Calculated properties

Q: What does TASK give for CaLaAgTe3 (P21/m)?
A: The mh* (harmonic average over directions) is 0.531 m0.

Q: What does HLE17 give for MgHg2SSe2 (Cmc21)?
A: The mh* (harmonic average over directions) is 0.387 m0.

Task: estimate the DFT-PBEsol result for orthorhombic ordered Cd0.5Mg0.5Se0.25Te0.75 (Pmm2, #25).
Answer: mh* (harmonic average over directions) 0.296 m0, isotropic shear modulus μ (Hill approximation) 13.20 GPa, isotropic Young's modulus in the Voigt–Reuss–Hill (VRH) scheme 35.74 GPa, VRH Poisson's ratio 0.354 and vL (polycrystal) 3.495 km/s

Q: What does DFT-r2SCAN give for rhombohedral RbCd4P2As (R-3m, #166) (remark: doubtful: the gap is so narrow that the bands may be inverted)?
A: The mh* (harmonic average over directions) is 0.085 m0.

Task: estimate the DFT-PBEsol result for orthorhombic Zn3Ta2O8 (zinc tantalum oxide) (Cmce, #64) (remark: doubtful).
Answer: mh* (harmonic average over directions) 2.578 m0

Q: What does SCAN+rVV10 give for LaBiO2S (I4mm)?
A: The mh* (harmonic average over directions) is 1.732 m0.

Q: What does r2SCAN+rVV10 give for rhombohedral AsScSeTe2 (R-3m, #166)?
A: The mh* (harmonic average over directions) is 0.242 m0.

Q: What does DFT-r2SCAN give for orthorhombic Ba2SiS4 (Ama2, #40)?
A: The mh* (harmonic average over directions) is 1.305 m0.

Q: What does DFT-PBEsol give for tetragonal K2MnF2Cl4 (I4/mmm, #139) (remark: doubtful)?
A: The mh* (harmonic average over directions) is 1.230 m0.

Task: estimate the DFT (LDA) result for triclinic Cd2MgZn3Te6 (cadmium magnesium zinc telluride) (P1, #1).
Answer: mh* (harmonic average over directions) 0.210 m0

Q: What does DFT-r2SCAN give for tetragonal Li2CoSnS4 (lithium cobalt tin sulfide) (I-42m, #121)?
A: The mh* (harmonic average over directions) is 1.737 m0 and the largest atomic spin magnetic moment is 2.431 μ_B.

Q: What does r2SCAN+rVV10 give for tetragonal YSi2NbO8 (I-4, #82)?
A: The mh* (harmonic average over directions) is 1.560 m0.

Task: estimate the DFT-r2SCAN result for CsIn4I5 (I4/m).
Answer: mh* (harmonic average over directions) 0.679 m0

Task: estimate the rVV10 result for rhombohedral Pb2SnI6 (lead tin iodide) (R-3m, #166).
Answer: mh* (harmonic average over directions) 0.721 m0, isotropic shear modulus μ (Hill approximation) 7.42 GPa, isotropic Young's modulus in the Voigt–Reuss–Hill (VRH) scheme 19.42 GPa, elastic modulus C11 28.21 GPa and elastic modulus C12 11.35 GPa

Task: estimate the DFT (LDA) result for tetragonal K2MnCl4Br2 (I4/mmm, #139) (remark: doubtful).
Answer: mh* (harmonic average over directions) 1.001 m0

Q: What does rVV10 give for monoclinic Cd2MnICl5 (Cm, #8) (remark: doubtful)?
A: The mh* (harmonic average over directions) is 1.260 m0.

Task: estimate the DFT-PBEsol result for monoclinic ordered MgSn0.5Ge0.5AsP (C2, #5).
Answer: mh* (harmonic average over directions) 0.223 m0, isotropic shear modulus μ (Hill approximation) 25.41 GPa, isotropic Young's modulus in the Voigt–Reuss–Hill (VRH) scheme 66.59 GPa, maximum zone-centre phonon frequency ω_max of the modelled cell 356.1 1/cm, ΔE_mix vs. I-4 Mg2SnGeP4 and I-4 Mg2SnGeAs4 3.273 meV per atom and VRH Poisson's ratio 0.310

Task: estimate the DFT-PBEsol result for tetragonal ordered LiMg0.5Cd0.5Sb (P-4m2, #115).
Answer: mh* (harmonic average over directions) 0.164 m0, isotropic shear modulus μ (Hill approximation) 25.24 GPa, isotropic Young's modulus in the Voigt–Reuss–Hill (VRH) scheme 62.78 GPa, elastic modulus C11 78.03 GPa and elastic modulus C12 17.67 GPa

Q: What does DFT-HSE06 give for tetragonal AgZn2GaS4 (silver zinc gallium sulfide) (I-42m, #121)?
A: The mh* (harmonic average over directions) is 0.632 m0.

Task: estimate the DFT-HSE06 result for tetragonal AgBSe2 (I-42d, #122).
Answer: mh* (harmonic average over directions) 0.366 m0

Q: What does SCAN+rVV10 give for LiRuBr4 (I-4) (remark: doubtful)?
A: The mh* (harmonic average over directions) is 2.792 m0.

Q: What does TASK give for tetragonal ordered Si0.5Ge0.1Sn0.4 (I-4m2, #119)?
A: The mh* (harmonic average over directions) is 0.131 m0.

Q: What does AK13 give for AgAu2TeSe3I (Cm) (remark: doubtful)?
A: The mh* (harmonic average over directions) is 1.109 m0.

Task: estimate the DFT (LDA) result for triclinic CaMgTl2Br3Cl3 (P1, #1).
Answer: mh* (harmonic average over directions) 1.446 m0

Q: What does DFT (LDA) give for tetragonal ordered Hg0.2Zn0.8Te (I-4m2, #119)?
A: The mh* (harmonic average over directions) is 0.097 m0.

Task: estimate the DFT-r2SCAN result for rhombohedral ordered Mg0.25Cd0.5Zn0.25Se (R3m, #160).
Answer: mh* (harmonic average over directions) 0.355 m0

Task: estimate the DFT-PBEsol result for trigonal ordered Mg0.125Zn0.875S0.125Se0.875 (P3m1, #156).
Answer: mh* (harmonic average over directions) 0.336 m0, isotropic shear modulus μ (Hill approximation) 25.60 GPa, isotropic Young's modulus in the Voigt–Reuss–Hill (VRH) scheme 67.68 GPa, elastic modulus C11 100.2 GPa and elastic modulus C12 48.28 GPa

Q: What does SOGGA give for monoclinic ordered In0.5Al1.5O3 (Cm, #8)?
A: The mh* (harmonic average over directions) is 2.734 m0.

Q: What does r2SCAN+D3(BJ) give for trigonal Ga5AlP4As2 (P3m1, #156)?
A: The mh* (harmonic average over directions) is 0.229 m0.

Task: estimate the SCAN+rVV10 result for trigonal CaZn3SSe3 (P3m1, #156) (remark: doubtful: the cell isn't fully relaxed).
Answer: mh* (harmonic average over directions) 0.610 m0

Task: estimate the DFT-r2SCAN result for tetragonal BaGa2O4 (barium gallium oxide) (I4_1/a, #88).
Answer: mh* (harmonic average over directions) 1.051 m0

Q: What does WC give for rhombohedral SrSnTe2 (strontium tin telluride) (R-3m, #166)?
A: The mh* (harmonic average over directions) is 0.346 m0.